Calculated properties

When an In vacancy near the interface of HfO2 on In-terminated InAs(001) (1.0 Å into the InAs from interface 2, the lower cation-terminated (001) face of InAs against HfO2, at a site bonded to 2 As + 2 O, Fermi level at the VBM of InAs, against tetragonal In) is calculated with HISS (remark: one site in one model; the defect moves or rebonds away from this site; a hybrid's energy for a metal is a doubtful reference; not checked against measurements), the formation energy (charge +3) is 0.37 eV, the formation energy (charge +2) is 1.09 eV, the formation energy (charge +1) is 1.37 eV, the formation energy (charge 0) is 2.53 eV and the formation energy (charge -1) is 3.43 eV. We ran DD-PBE0 on HSE06 geometries on La substituting for Al neighboring Ge substituting for Al in sapphire (Al2O3) (charge +2, spin 1/2, about C1 symmetry, nucleus: Al with 6 O at 1.78 to 2.03 Å, 1.99 Å from the atom with the most spin) (remark: the isotropic part lacks core polarization) and found that its isotropic ²⁷Al hyperfine coupling a is -13.8 MHz and its axial ²⁷Al hyperfine coupling b (A∥ = a + 2b) is 0.62 MHz. When an O atom (bonded to 3 In and 1 Zn at 1.98 to 2.30 Å) in amorphous In-Zn oxide (In:Zn = 1:5) (defect-free, quenched sample 4) is calculated with r2SCAN (remark: such values missed their lab check; a learned potential made the glass), the quadrupole coupling C_Q of ¹⁷O is 3.32 MHz and the field-gradient asymmetry η is 0.21. When pyridine adsorbed on diamond(111), with one H on each top C atom (adsorbed without dissociation, 1.14/nm²) is calculated with r²SCAN+rVV10, the deformation energy of the surface is 0.00 eV, the deformation energy of the adsorbate is 0.00 eV, the interaction energy of the deformed adsorbate and surface is -0.41 eV and the nonlocal dispersion term of the adsorption energy is -0.32 eV. We ran r²SCAN on HSE06 geometries on Tc substituting for Hf in monoclinic HfO2 (charge +2, spin 1/2, about C1 symmetry, nucleus: O with 1 Tc at 2.00 Å and 3 Hf at 2.22 to 2.38 Å, 2.0 Å from the atom with the most spin) (remark: in a test radical the isotropic part was over 25% off the all-electron value) and found that its isotropic ¹⁷O hyperfine coupling a is -6.10 MHz and its axial ¹⁷O hyperfine coupling b (A∥ = a + 2b) is -9.71 MHz. When dissociation of adsorbed SiH2I2 into SiH2I* and I* on Si-terminated Mo5Si3(110) is calculated with rev-vdW-DF2 (remark: this method missed its lab check; the barrier may be too low, as DFT didn't follow the whole path; it probably has a faster way to split), the activation barrier from the adsorbed reactant is 0.44 eV and the energy of the transition state relative to the gas-phase reactant is -1.63 eV. We ran rev-vdW-DF2 on the band of the symmetric Mo-C stretch of CH3 bonded to three Mo (mixed with the rock of CH3 bonded to three Mo; one mode per cell) at the reacting site before the step Me* → CH2* + H* (earlier: Me is adsorbed alone) on clean (110) surface of molybdenum (in-plane cell area of 1.1 nm²) and found that its mean length of the stretching bonds is 2.342 Å. We ran rev-vdW-DF2 on the reaction Al(CH3CH(CH2)CH3)I* → Al(CH3CH(CH2)CH3)* + I* on Al-terminated D023-ZrAl3(110) (remark: this method puts whole depositions too far uphill) and found that its reaction energy (each species adsorbed separately) is -0.04 eV.